Simulation summary

| Compound | Space group | System | Theory | Remark | Highest Γ-point phonon frequency [cm^-1] |
|---|---|---|---|---|---|
| Pb4SSe2Te | R3m | +1.5% biaxial strain in the (11-20) plane | GFN1-xTB (tight binding) | without LO-TO splitting | 267 |
| RbBaSrO6Br | R3m | on the lattice of RbBaSrO6I | PBEsol | without LO-TO splitting | 598 |
| In2Al2Sb3As | R3m | - | MACE-MPA-0 (machine-learned potential) | without LO-TO splitting | 323 |
| BaInP | P3m1 | - | PET-OMAD-S (machine-learned potential) | without LO-TO splitting | 222 |
| IrAsTe | Pmn2_1 | -2% biaxial strain in the (100) plane | PBEsol | without LO-TO splitting | 286 |
| Ba2CuO3 | Immm | +1.5% biaxial strain in the (001) plane, other dimensions held | PBEsol | without LO-TO splitting | 470 |
| LuOsSi3 | I4mm | on the lattice of LaOsSi3 | MACE-MPA-0 (machine-learned potential) | without LO-TO splitting | 375 |
| NiAg5 | Cmmm | - | MACE-MPA-0 (machine-learned potential) | without LO-TO splitting | 162 |
| ScPd2Al3 | P6/mmm | - | PBEsol | without LO-TO splitting | 509 |
| CoNiW2P4 | P-3m1 | - | SevenNet-0 (machine-learned potential) | without LO-TO splitting | 338 |
| SnBiTe3 | R-3 | - | LDA | without LO-TO splitting | 211 |
| Ti3CoIr2Al6 | Cmmm | - | PBEsol | without LO-TO splitting | 378 |
| CoAuSn4 | P4/mmm | - | MACE-MPA-0 (machine-learned potential) | without LO-TO splitting | 167 |
| SrAgBi | I4_1md | - | r2SCAN | without LO-TO splitting | 146 |
| MgLaCuP2 | P3m1 | -0.8% biaxial strain in the (11-20) plane | PBEsol | without LO-TO splitting | 383 |
| SrMn2P2 | P-3m1 | on the lattice of CaMn2P2 | PBEsol | without LO-TO splitting | 438 |